## freestanding anatase (I41/amd) TiO₂ (112) slab with 6 cation layers, double-sided NH₃ adsorption, 1 per side per 29 Å² cell
r2SCAN+rVV10 results
remark: not checked against measurements
average metal–NH₃ bond length of surface μ_1-NH₃: 2.23 angstrom
average Bader charge per surface NH₃ with 1 cation neighbor: 0.09 e
mean bond length of surface oxygen with 2 cation neighbours: 1.87 angstrom
Bader partial charge averaged over surface oxygen atoms bridging 2 cations: -1.13 e
mean bond length of surface oxygen with 3 cation neighbours: 1.95 angstrom
Bader partial charge averaged over surface oxygen atoms bridging 3 cations: -1.16 e

## a free-standing (100) film of 6 cation layers cut from monoclinic (P21/c) HfO2, with 2 NH3 taken up on each face per 27 Å² cell
r2SCAN+rVV10 results
remark: not checked against measurements
average metal–NH₃ bond length of surface μ_1-NH₃: 2.32 angstrom
average Bader charge per surface NH₃ with 1 cation neighbor: 0.05 e
mean bond length of surface oxygen with 2 cation neighbours: 2.04 angstrom
Bader partial charge averaged over surface oxygen atoms bridging 2 cations: -1.29 e
mean bond length of surface oxygen with 4 cation neighbours: 2.22 angstrom
Bader partial charge averaged over surface oxygen atoms bridging 4 cations: -1.36 e

## unsupported 5-cation-layer (111) slab cleaved from ferroelectric o-ZrO₂ (Pca21), polar axis along c, 1 NH₃ adsorbed on each surface per 46 Å² cell
r2SCAN+rVV10 results
remark: not checked against measurements
mean bond distance to the cation for 1-coordinate NH₃ on the positively polarised face: 2.36 angstrom
mean Bader charge on NH₃ bonded to 1 cation at the positive polar face: 0.06 e
mean M–(μ_2-O) bond distance on the face with positive bound charge: 2.05 angstrom
average Bader charge of 2-fold coordinated O on the positive polar surface: -1.31 e
mean M–(μ_3-O) bond distance on the face with positive bound charge: 2.14 angstrom
average Bader charge of 3-fold coordinated O on the positive polar surface: -1.34 e

## unsupported 5-cation-layer (111) slab cleaved from ferroelectric o-Hf₀.₅Zr₀.₅O₂ (Pca21), c-axis polarization, alternating hafnium and zirconium planes, NH₃ uptake of 1 per 45 Å² per side
r2SCAN+rVV10 results
remark: not checked against measurements
mean bond distance to the cation for 1-coordinate NH₃ on the positively polarised face: 2.32 angstrom
mean Bader charge on NH₃ bonded to 1 cation at the positive polar face: 0.07 e
mean M–(μ_2-O) bond distance on the face with positive bound charge: 2.05 angstrom
average Bader charge of 2-fold coordinated O on the positive polar surface: -1.31 e
mean M–(μ_3-O) bond distance on the face with positive bound charge: 2.13 angstrom
average Bader charge of 3-fold coordinated O on the positive polar surface: -1.33 e